Calculated properties

H-terminated Si(110), reaction SiCl2(g) + H* → SiHCl2* (insertion in a surface bond) at a surface Si atom, 1.25 nm² cell / transition-state theory on RPBE//r²SCAN+rVV10 (remark: not checked against measurements) / log10 of the rate of crossing the barrier in s⁻¹ (from the gas at 1 Torr, per free site, 400 °C): -5.2 / log10 of the rate of crossing the barrier in s⁻¹ (from the gas at 1 Torr, per free site, 600 °C): -3.7 / log10 of the rate of crossing the barrier in s⁻¹ (from the gas at 1 Torr, per free site, 800 °C): -2.6 / log10 of the rate of crossing the barrier in s⁻¹ (from the gas at 1 Torr, per free site, 1000 °C): -1.9
a-SiO2 (4.1 Si-CH3/nm²), etch step (*O)3Si(CH3) + HCl(g) → (*O)3SiCl + CH4(g) (HCl replacing CH3), at the Si that starts bonded to O at 1.61, O at 1.64, O at 1.66 and C at 1.84 Å, whose 1.84 Å bond breaks, 1.45 nm² cell / transition-state theory on HSE06-D3(BJ)//r²SCAN+rVV10 (remark: r2SCAN+rVV10 missed its lab check on barriers; may include the release of crowding strain; one patch of a glass that a learned potential made; one site of one small amorphous model) / log10 of the rate of crossing the barrier in s⁻¹ (from the gas at 1 Torr, per free site, 25 °C): -29.1 / log10 of the rate of crossing the barrier in s⁻¹ (from the gas at 1 Torr, per free site, 250 °C): -15.5 / log10 of the rate of crossing the barrier in s⁻¹ (from the gas at 1 Torr, per free site, 600 °C): -8.2 / log10 of the rate constant of crossing the barrier in s⁻¹ (from the adsorbed state, 25 °C): -26.0 / log10 of the rate constant of crossing the barrier in s⁻¹ (from the adsorbed state, 250 °C): -9.8 / log10 of the rate constant of crossing the barrier in s⁻¹ (from the adsorbed state, 600 °C): -1.2
otherwise H-covered Si(001)-2×1, reaction Si3H8(g) → Si2H5* + SiH3* (dissociative adsorption) at the two atoms of one dimer (bare Ge and bare Ge), 2.36 nm² cell / transition-state theory on HSE06-D3(BJ)//r²SCAN+rVV10 (remark: r2SCAN+rVV10 missed its lab check on barriers) / log10 of the rate of crossing the barrier in s⁻¹ (from the gas at 1 Torr, per free site, 400 °C): 3.1 / log10 of the rate of crossing the barrier in s⁻¹ (from the gas at 1 Torr, per free site, 600 °C): 2.5 / log10 of the rate of crossing the barrier in s⁻¹ (from the gas at 1 Torr, per free site, 800 °C): 2.1 / log10 of the rate of crossing the barrier in s⁻¹ (from the gas at 1 Torr, per free site, 1000 °C): 1.9 / log10 of the rate constant of crossing the barrier in s⁻¹ (from the adsorbed state, 400 °C): 9.1 / log10 of the rate constant of crossing the barrier in s⁻¹ (from the adsorbed state, 600 °C): 9.6